First-principles data

SrCu (space group Pm-3m, No. 221), (110)-oriented surface / r²SCAN+rVV10 / surface energy: 0.61 J/m²